Computed values

WC predicts that tetragonal Ag4Pt4Bi in No. 139 has an electronic density of states near the Fermi level (within about 0.2 eV) of 0.528 states/eV per atom.